Calculated properties

Calculations on ZrO2 (polar orthorhombic Pca2₁) doped with Cd on 6.25% of the cation sublattice and charge-balanced by vacancies on 3.12% of O sites (fully relaxed at zero stress, one Zr30Cd2O62 special quasirandom structure, uniform switching path that exchanges the polar and spacer layers) with r2SCAN+rVV10 (remark: not checked against measurements) yield an activation barrier for ferroelectric switching of 49.7 meV per formula unit, an E_reversed − E_initial (dopants fixed in place) of 39.5 meV per formula unit and a half the switched polarization along c of 47.9 μC/cm².
Calculations on cerium-doped Pca2_1 ZrO2 (12.5% of cation sites) with the dopants filling neighbouring cation planes perpendicular to the polar c axis successively (Zr28Ce4O64 cell at zero stress, coherent polarization reversal in which polar layers become spacers and vice versa) with HSE06 on r2SCAN+rVV10 geometries (remark: not checked against measurements) yield an activation barrier for ferroelectric switching of 18.3 meV per formula unit.
With r2SCAN+rVV10, we obtain for HfO2 (polar orthorhombic Pca2₁) doped with Ba on 3.12% of the cation sublattice and charge-balanced by vacancies on 1.56% of O sites ((111) film under -1% biaxial strain, one quasirandom Hf31BaO63 supercell, lowest of the unconstrained polarization-reversal paths found, 32 f.u. reversed) (remark: not checked against measurements) an activation barrier for ferroelectric switching of 40.4 meV per formula unit.
With RPA@r2SCAN on r2SCAN+rVV10 geometries, we obtain for ZrO2 (Pca2₁) ((001)-oriented layer strained biaxially by -3%, whole-crystal polarization flip where former spacer layers turn polar and former polar layers turn into spacers) (remark: not checked against measurements) an activation barrier for ferroelectric switching of 48.0 meV per formula unit.
With r2SCAN+rVV10, we obtain for wurtzite-type GaN with zinc substituted on 4.17% and niobium on 2.08% of the cation sites (zero pressure, single Ga45Zn2NbN48 SQS realization, lowest switching path found with all atoms free to move independently, 48 f.u.) (remark: not checked against measurements) an activation barrier for ferroelectric switching of 116.6 meV per formula unit.
Calculations on ZrO2 (Pca2₁) doped with Ge at 6.25% of the cation sublattice ((001) epitaxial film, biaxial strain of -3%, alloy modelled by one Zr30Ge2O64 SQS, spatially uniform switching via a tetragonal structure) with HSE06 on r2SCAN+rVV10 geometries (remark: not checked against measurements) yield an activation barrier for ferroelectric switching of 42.2 meV per formula unit.
With GGA-PBEsol, we obtain for polar orthorhombic ZrO2 whose cation sites are 6.25% Y and 3.12% Ge, with 1.56% of the O sites vacant to compensate (zero external stress, single Zr29Y2GeO63 SQS cell, concerted ferroelectric switching by O migration across the cation layers via Pbcm) (remark: not checked against measurements) an activation barrier for ferroelectric switching of 126.2 meV per formula unit, an E_reversed − E_initial (dopants fixed in place) of 6.0 meV per formula unit and a half the switched polarization along c of 69.4 μC/cm².
Calculations on orthorhombic (oIII, Pca2_1) ZrO2 with 6.25% of its oxygen sites left vacant without charge compensation (polarization flipped uniformly in a stress-free Zr32O60 cell, Pbcm route with oxygen moving to the other side of the cation planes) with GGA-PBEsol (remark: not checked against measurements) yield an activation barrier for ferroelectric switching of 84.9 meV per formula unit, an E_reversed − E_initial (dopants fixed in place) of 3.5 meV per formula unit and a half the switched polarization along c of 61.7 μC/cm².
Calculations on ZrO2 (polar orthorhombic Pca2₁) doped with Nd on 6.25% of the cation sublattice and charge-balanced by vacancies on 1.56% of O sites (zero stress, single Zr30Nd2O63 SQS, homogeneous polarization switching via the tetragonal phase) with r²SCAN (remark: not checked against measurements) yield an activation barrier for ferroelectric switching of 39.9 meV per formula unit, an E_reversed − E_initial (dopants fixed in place) of 29.0 meV per formula unit and a half the switched polarization along c of 45.0 μC/cm².
With GGA-PBEsol, we obtain for wurtzite Al0.83Sc0.17N with La on 4.17% of the cation sites (stress-free, one quasi-random Al38Sc8La2N48 cell, uniform polarization reversal through the layered hexagonal structure) (remark: not checked against measurements) an activation barrier for ferroelectric switching of 160.6 meV per formula unit, an E_reversed − E_initial (dopants fixed in place) of 0.6 meV per formula unit and a half the switched polarization along c of 119.9 μC/cm².
With LDA, we obtain for Hf0.5Zr0.5O2:(Ca,W) in the polar Pca2₁ phase, on 6.25% and 6.25% of cation sites respectively (zero pressure, single Hf14Zr14Ca2W2O64 SQS realization, lowest switching path found with all atoms free to move independently, 32 f.u.) (remark: not checked against measurements) an activation barrier for ferroelectric switching of 28.5 meV per formula unit.
Calculations on wurtzite GaN with Zn on 4.17% of the cation sites and Hf on 4.17% of the cation sites (stress-free, one quasi-random Ga44Zn2Hf2N48 cell, uniform polarization reversal through the layered hexagonal structure) with LDA (remark: not checked against measurements) yield an activation barrier for ferroelectric switching of 424.6 meV per formula unit, an E_reversed − E_initial (dopants fixed in place) of 1.1 meV per formula unit and a half the switched polarization along c of 134.2 μC/cm².
Calculations on polar orthorhombic ZrO2 whose cation sites are 3.12% Gd and 3.12% Ga, with 1.56% of the O sites vacant to compensate (zero pressure, single Zr30GdGaO63 SQS realization, lowest switching path found with all atoms free to move independently, 32 f.u.) with LDA (remark: not checked against measurements; its saddle is one of uniform reversal) yield an activation barrier for ferroelectric switching of 18.3 meV per formula unit.
With r2SCAN+rVV10, we obtain for HfO2 (Pca2₁) ((011)-oriented layer strained biaxially by -3%, whole-crystal polarization flip where former spacer layers turn polar and former polar layers turn into spacers) (remark: not checked against measurements) an activation barrier for ferroelectric switching of 66.0 meV per formula unit, a half the switched polarization along c of 59.9 μC/cm² and an out-of-plane Ps of 43.6 μC/cm².
With HSE06 on r2SCAN+rVV10 geometries, we obtain for HfO2 (polar orthorhombic Pca2₁) doped with Ni on 6.25% of the cation sublattice and charge-balanced by vacancies on 3.12% of O sites (zero external stress, single Hf30Ni2O62 SQS cell, concerted ferroelectric switching by O migration across the cation layers via Pbcm) (remark: not checked against measurements) an activation barrier for ferroelectric switching of 197.8 meV per formula unit.
With HSE06 on r2SCAN+rVV10 geometries, we obtain for wurtzite-type AlN with zinc substituted on 8.33% and silicon on 8.33% of the cation sites (zero pressure, single Al40Zn4Si4N48 SQS realization, lowest switching path found with all atoms free to move independently, 48 f.u.) (remark: not checked against measurements) an activation barrier for ferroelectric switching of 86.6 meV per formula unit.
Calculations on ZrO2 (Pca2₁) doped with Ti at 6.25% of the cation sublattice (-1% biaxially strained (001) film, disorder represented by a single Zr30Ti2O64 SQS, concerted polarization flip, polar and spacer layers exchanging roles) with LDA (remark: not checked against measurements) yield an activation barrier for ferroelectric switching of 39.7 meV per formula unit, an E_reversed − E_initial (dopants fixed in place) of 0.0 meV per formula unit and a half the switched polarization along c of 60.0 μC/cm².
Calculations on wurtzite Al0.83Sc0.17N with 4.17% In on the cation sublattice (zero pressure, single Al38Sc8In2N48 SQS realization, lowest switching path found with all atoms free to move independently, 48 f.u.) with LDA (remark: not checked against measurements) yield an activation barrier for ferroelectric switching of 78.4 meV per formula unit.
With r²SCAN, we obtain for polar orthorhombic ZrO2 whose cation sites are 6.25% Y and 3.12% Ti, with 1.56% of the O sites vacant to compensate (zero stress, single Zr29Y2TiO63 SQS, homogeneous polarization switching via the tetragonal phase) (remark: not checked against measurements) an activation barrier for ferroelectric switching of 21.5 meV per formula unit, an E_reversed − E_initial (dopants fixed in place) of 0.2 meV per formula unit and a half the switched polarization along c of 46.1 μC/cm².
Calculations on wurtzite-type GaN with strontium substituted on 25% and tin on 25% of the cation sites (zero pressure, single Ga24Sr12Sn12N48 SQS realization, lowest switching path found with all atoms free to move independently, 48 f.u.) with HSE06 on r2SCAN+rVV10 geometries (remark: not checked against measurements; a structure has almost no gap, so the k-mesh may be too coarse) yield an activation barrier for ferroelectric switching of 35.0 meV per formula unit.
Calculations on polar orthorhombic (space group No. 29) ZrO2 with Ge on 3.12% of cation sites and uncompensated V_O on 3.12% of the O sublattice (fully relaxed at zero stress, one Zr31GeO62 special quasirandom structure, uniform switching path that exchanges the polar and spacer layers) with LDA (remark: not checked against measurements) yield an activation barrier for ferroelectric switching of 28.2 meV per formula unit, an E_reversed − E_initial (dopants fixed in place) of -0.2 meV per formula unit and a half the switched polarization along c of 52.4 μC/cm².
Calculations on Hf0.5Zr0.5O2 (polar orthorhombic Pca2₁) doped with Ca on 3.12% of the cation sublattice and charge-balanced by vacancies on 1.56% of O sites (+3% biaxially strained (111) film, disorder represented by a single Zr16Hf15CaO63 SQS, concerted polarization flip, polar and spacer layers exchanging roles) with r2SCAN+rVV10 (remark: not checked against measurements) yield an activation barrier for ferroelectric switching of 56.4 meV per formula unit, an E_reversed − E_initial (dopants fixed in place) of 7.4 meV per formula unit, a half the switched polarization along c of 40.7 μC/cm² and an out-of-plane Ps of 22.8 μC/cm².
Calculations on wurtzite Al0.67Sc0.33N with Gd on 2.08% of the cation sites (stress-free, one quasi-random Al31Sc16GdN48 cell, uniform polarization reversal through the layered hexagonal structure) with r²SCAN (remark: not checked against measurements) yield an activation barrier for ferroelectric switching of 98.7 meV per formula unit and an E_reversed − E_initial (dopants fixed in place) of 5.5 meV per formula unit.
With r2SCAN+rVV10, we obtain for Hf0.5Zr0.5O2 (polar orthorhombic Pca2₁) doped with Bi on 18.8% of the cation sublattice and charge-balanced by vacancies on 4.69% of O sites (fully relaxed at zero stress, one Hf13Zr13Bi6O61 special quasirandom structure, uniform switching path that exchanges the polar and spacer layers) (remark: not checked against measurements; includes an atom's hop to another site) an activation barrier for ferroelectric switching of 56.1 meV per formula unit, an E_reversed − E_initial (dopants fixed in place) of 42.5 meV per formula unit and a half the switched polarization along c of 38.2 μC/cm².